RPBE//r²SCAN+rVV10 predicts that the removal of one surface atom as SiF2(g) on HF/Si(100) at a coverage of 1.7 HF per nm², starting from the clean p(2×2) buckled-dimer surface (1.18 nm² surface cell) (remark: not checked against measurements; an upper bound) has a removal energy at the easiest site found, with any ligands taken from the surface of 4.60 eV.